Simulation summary

DFT-PBEsol predicts that the (11-20) surface of ZrSiC2 (P3m1) (5.0 Å film) has a mean distance to the nearest neighbour of 1.946 Å, a distance between the film's outermost nuclei of 3.705 Å and a shortest distance between two atoms of 1.792 Å.
DFT-PBE predicts that Mg$_\text{Li}$ (site 1 of 2) in beta-Li$_3$O$_4$P (substitution level 1/12) has a net spin moment of the cell of 0.986 μB and a largest spin moment on one atom of 0.091 μB.
PET-OMAD-S (machine-learned potential) predicts that a neutral Ru vacancy in TaRuN (P4/nmm) (24-atom cell, from the pure elements) has a formation energy of 1.23 eV.
AM05 predicts that triclinic AsBiHf$_4$Pb$_4$Sr$_4$ (P1) has a density of states within about 0.4 eV of the Fermi level of 0.642 states/eV per atom and an energy of mixing from Sr2Hf2Pb2Bi and Sr2Hf2Pb2As in the Cc structure of -8.448 meV/atom.
DFT-PBE gives the (11$\bar{2}$0) facet of rhombohedral BiSb (R3m) (d$_{slab}$ = 13.3 Å) (remark: doubtful: it includes the strain energy of another functional's geometry) a surface energy of 0.29 J/m2.
DFT (LDA) predicts that the (11$\bar{2}$0) facet of trigonal BInP$_2$ (P3m1) (d$_{slab}$ = 5.4 Å) (remark: doubtful) has a work function of 5.20 eV.
PET-OMat-S (machine-learned potential) gives Nb$_\text{Zr}$ (site 1 of 3) in orthorhombic N$_6$TiZr$_5$ (Pmmm) (substitution level 1/10) a substitution energy of 1.61 eV.
PBEsol+D3(BJ) gives Bi2Sb2Se3S3 (Pm) (remark: doubtful: the gap is so narrow that the bands may be inverted) a hole mass (harmonic mean over directions) of 0.487 m_e.